Computed values

At the r2SCAN meta-GGA level, Mo1 Pt2 W1 (P4/mmm, No. 123) shows a ρ of 18.28 g/cc, a decomposition energy ΔE$_d$ (compound minus competing phases) of 78 meV per atom, an atomization energy per atom of 6.47 eV/atom and an electronic DOS g(E$_F$) of 0.69 per eV per atom.